When ordered Cd₀.₈Hg₀.₂Se (11-20) (R3m, no. 160) (8.6 Å film) is calculated with DFT-r2SCAN, the VBM depth below vacuum is 5.88 eV.
When a V(Hf)× center in HfPt₇ (C2/m, no. 12) (32-atom cell) is calculated with DFT-HSE06, the density of electronic states g(E) within roughly 0.4 eV on either side of the Fermi level is 0.652 states/eV per atom.
We ran DFT-PBEsol on the (11-20) surface of GaAlPAs (P3m1) (5.9 Å film) and found that its theoretical energy band gap is 0.84 eV.
When a neutral N vacancy (site 6 of 6) in Ga5AlN6 (Pm) (24-atom cell, from the pure elements) is calculated with DFT-PBEsol, the energy of formation is 3.45 eV.
We ran DFT (LDA) on a V(In)× center (site 3 of 6) in In₆P₂As₃Sb (P1, no. 1) (24-atom cell, from the pure elements) (remark: doubtful: it includes the strain energy of another functional's geometry) and found that its energy of formation is 2.53 eV.
We ran PBEsol+DMFT on a neutral Pt-on-Mn antisite (site 2 of 2) in Mn3PtN (P-4m2) (40-atom cell) and found that its largest long-lived d-shell local moment in the paramagnetic state is 3.602 μB and its maximum instantaneous local moment of a d shell is 3.766 μB.
When MgHgZnS₃ (010) (Imm2, no. 44) (4.0 Å film) is calculated with DFT-r2SCAN, the CBM depth below vacuum is 3.78 eV.
When HfMn₄As₂ (100) (P4₂/mnm, no. 136) (10.4 Å film) is calculated with mBEEF, the theoretical energy band gap is 0.00 eV.
We ran r2SCAN+rVV10 on a neutral K vacancy (12-fold site) in K3Cu2F7 (I4/mmm) (24-atom cell) and found that its density of electronic states g(E) within roughly 0.4 eV on either side of the Fermi level is 0.147 states/eV per atom, its spin polarization near the Fermi level is -97.88 %, its cell spin magnetic moment is 5 μB and its highest spin moment of any atom is 0.928 μB.
When a neutral S vacancy in MnIn2S2Se2 (C2) (35-atom cell) is calculated with DFT-HSE06, the theoretical largest energy gap near the Fermi level is 2.279 eV, the theoretical HOMO-LUMO energy gap ΔEHL is 2.279 eV, the cell spin magnetic moment is 25 μB and the highest spin moment of any atom is 4.471 μB.
We ran PET-OMAD-S (machine-learned potential) on Ti₈Ir₂Ga (110) (C2/m, no. 12) (4.1 Å film) and found that its E_surf is 2.15 J m-2.
When the (10-10) surface of HfCu2Al (P63/mmc) (10.8 Å film) is calculated with BEEF-vdW, the density of electronic states g(E) within roughly 0.2 eV on either side of the Fermi level is 0.531 states/eV per atom.